We ran LDA on the (001) surface plane of clinopyroxene NaScGe2O6 (slab thickness = 10.7 Å) and found that its ionization potential is 5.97 eV.